DFT results

Crystal	Space group	Functional	Remark	Result
Ba3P6O6N8	P-3	DFT (r2SCAN)	-	electronic permittivity 3.57; ionic permittivity 7.06; refractive index 1.89; birefringence 0.058; reflectance below the gap 0.095; electronic polarisability 33.2 Å³ per formula unit
Sr4OBr6	P63mc	hybrid DFT (HSE06)	-	electronic permittivity 3.27; refractive index 1.81; birefringence 0.006; reflectance below the gap 0.083; electronic polarisability 32.4 Å³ per formula unit
BaHfSi₃O₉	P6̄c2	hybrid DFT (HSE06)	-	electronic permittivity 2.73; refractive index 1.65; birefringence 0.000; reflectance below the gap 0.061; electronic polarisability 17.4 Å³ per formula unit
Li2MgSi	P-43m	DFT (r2SCAN)	-	electronic permittivity 14.6; ionic permittivity 12.2; refractive index 3.82; birefringence 0.000; reflectance below the gap 0.342; electronic polarisability 12.5 Å³ per formula unit
K2MnP2S6	P21/c	hybrid DFT (HSE06)	-	electronic permittivity 4.04; refractive index 2.01; birefringence 0.251; reflectance below the gap 0.113; electronic polarisability 31.9 Å³ per formula unit
Y3Cu3Sb4	I-43d	DFT (r2SCAN)	-	electronic permittivity 22.6; ionic permittivity 7.99; refractive index 4.75; birefringence 0.000; reflectance below the gap 0.425; electronic polarisability 45.9 Å³ per formula unit
AgZn₂GaO₄ (silver zinc gallium oxide)	I4̄2m	hybrid DFT (HSE06)	-	electronic permittivity 4.01; refractive index 2.00; birefringence 0.027; reflectance below the gap 0.111; electronic polarisability 12.0 Å³ per formula unit
AgMgP₂O₇	C2	r2SCAN and HSE06	-	electronic permittivity 3.67; ionic permittivity 5.91; refractive index 1.92; birefringence 0.379; reflectance below the gap 0.099; electronic polarisability 14.1 Å³ per formula unit
EuBi₂O₄I	P4/mmm	r2SCAN and HSE06	-	electronic permittivity 5.77; ionic permittivity 18.8; refractive index 2.40; birefringence 0.185; reflectance below the gap 0.170; electronic polarisability 22.1 Å³ per formula unit
Cu₃NbSe₂S₂	Cmm2	hybrid DFT (HSE06)	-	electronic permittivity 5.89; refractive index 2.43; birefringence 0.043; reflectance below the gap 0.173; electronic polarisability 25.6 Å³ per formula unit
Gd₃WO₆(BO₃)	P6₃	hybrid DFT (HSE06)	-	electronic permittivity 3.99; refractive index 2.00; birefringence 0.020; reflectance below the gap 0.111; electronic polarisability 20.5 Å³ per formula unit
TiWO4	Cmmm	r2SCAN+U and PBEsol+U	has imaginary modes	electronic permittivity 7.44; refractive index 2.73; birefringence 0.331; reflectance below the gap 0.215; electronic polarisability 10.8 Å³ per formula unit; highest polar longitudinal frequency 786 cm-1
Na₂VO(P₂O₇)	P4bm	r2SCAN+U and HSE06	has imaginary modes	electronic permittivity 2.53; refractive index 1.59; birefringence 0.060; reflectance below the gap 0.052; electronic polarisability 13.4 Å³ per formula unit; highest polar longitudinal frequency 1271 cm-1
BaAl4Sb2O12	I4/m	DFT (r2SCAN)	-	electronic permittivity 3.33; ionic permittivity 7.73; refractive index 1.82; birefringence 0.033; reflectance below the gap 0.085; electronic polarisability 22.4 Å³ per formula unit
La₄YN₅ (lanthanum yttrium nitride)	I4	DFT (r2SCAN)	-	electronic permittivity 9.23; refractive index 3.04; birefringence 0.402; reflectance below the gap 0.255; electronic polarisability 31.4 Å³ per formula unit; highest polar longitudinal frequency 506 cm-1
SnF₃ (tin fluoride)	Fm3̄m	DFT (r2SCAN)	has imaginary modes	electronic permittivity 2.42; ionic permittivity 6.50; refractive index 1.55; birefringence 0.000; reflectance below the gap 0.047; electronic polarisability 6.31 Å³ per formula unit